Crystal	Case	Theory	Remark	Stable charge across the gap of Si0.75Ge0.25 [e]
an O vacancy near the interface of SiO2 on Si0.75Ge0.25(001) strained to Si	2.7 Å into the amorphous SiO2 from interface 1, at a site bonded to 2 Si	r2SCAN meta-GGA	one site in one model; shallow levels aren't counted	0.00
Si dangling bond (backed by two Ge and one Si) with added F near the interface of HfO2/SiO2 on Si0.75Ge0.25(001) strained to Si	0.6 Å deep in Si0.75Ge0.25 from interface 4, the bottom (001) face of Si0.75Ge0.25 in contact with SiO2	HISS	one site in one model; shallow levels aren't counted; a lower structure may be missing	0.00